a perovskite CaTiO3/CaZrO3 (110) superlattice (1 and 1 cation planes in turn, stress-free, space group P21/c) was studied in r²SCAN+rVV10 (remark: not checked against measurements), where its mean bond length of Ca equals 2.433 Å, its shortest bond of Ca equals 2.297 Å, its effective coordination number of Ca equals 6.6, its largest displacement of Ca from its ideal site equals 0.32 Å, its mean bond length of Zr equals 2.083 Å and its shortest bond of Zr equals 2.069 Å.